DFT results

We ran r2SCAN+rVV10 on K6PbI8 [No. 225] and found that its Vzz at the K nucleus is 0.37 ×10²¹ V/m², its η of the EFG at K is 0.57, its magnitude of the K quadrupole coupling constant is 0.547 MHz, its frequency of the uppermost K NQR line is 0.288 MHz and its Vzz at the Pb nucleus is 0.00 ×10²¹ V/m².
We ran DFT (r2SCAN) on ZrRhPt [No. 194] and found that its Vzz at the Zr nucleus is 4.97 ×10²¹ V/m², its η of the EFG at Zr is 0.00, its magnitude of the Zr quadrupole coupling constant is 21.1 MHz, its frequency of the uppermost Zr NQR line is 6.34 MHz, its Vzz at the Rh nucleus is 9.25 ×10²¹ V/m² and its η of the EFG at Rh is 0.00.
When Sr2InGe [No. 11] is calculated with DFT (r2SCAN), the Vzz at the In nucleus is 6.12 ×10²¹ V/m², the η of the EFG at In is 0.23, the magnitude of the In quadrupole coupling constant is 114 MHz, the frequency of the uppermost In NQR line is 18.9 MHz, the Vzz at the Ge nucleus is 1.52 ×10²¹ V/m² and the η of the EFG at Ge is 0.87.
When CsCaCrCl6 [No. 149] is calculated with r2SCAN+U+rVV10, the Vzz at the Cl nucleus is 11.4 ×10²¹ V/m², the η of the EFG at Cl is 0.36, the magnitude of the Cl quadrupole coupling constant is 22.5 MHz and the frequency of the uppermost Cl NQR line is 11.5 MHz.